Formula & Space group & Case & Functional & γ_surf [J/m²] \\
\hline
LiGaGe2Si5As2 & P3m1 & (11-20) surface & r2SCAN+rVV10 & 1.35 \\
Sc4AsSe3 & I4/mmm, No. 139 & (1 0 0) facet & r²SCAN & 0.57 \\
Ni2RhIr2 & Cmcm, No. 63 & (0 0 1) facet & r²SCAN & 2.16 \\
Be2(NH3)B4N4F4 & P3 & (0001) surface & r2SCAN+rVV10 & 0.19 \\
Mg3MoO6 & R3 & (0001) surface & r²SCAN & 0.97 \\
AgHg3 & P-6m2, No. 187 & (20-21) facet & r²SCAN & 0.28 \\
Mg4AuGaSi & P4/mmm, No. 123 & (1 0 0) facet & r²SCAN & 0.80 \\
trigonal Ge2Sb2Te5 & - & (0001) facet & r2SCAN+D4 & 0.12 \\
Li2O & P42/mnm, No. 136 & (1 0 0) facet & r²SCAN & 0.94 \\
Hf2Zr2CuAu & P4/mmm, No. 123 & (1 0 2) facet & r²SCAN & 1.87 \\
TiV2B4 & Immm, No. 71 & (1 2 1) facet & r²SCAN & 3.33 \\
ZrNb9 & P4/m, No. 83 & (2 0 1) facet & r²SCAN & 2.29 \\
ordered Mg2.5Zn0.5Ga & I4/mcm, No. 140 & (0 0 1) facet & r²SCAN & 0.69 \\
CsIn2Sb2 & I4/mmm & (001) surface & r2SCAN+rVV10 & 0.25 \\
Ga6ON5 & P3m1 & (0001) surface & r²SCAN & 0.28 \\
Ga4GeSe4 & Pa-3, No. 205 & (2 1 0) facet & r²SCAN & 0.57 \\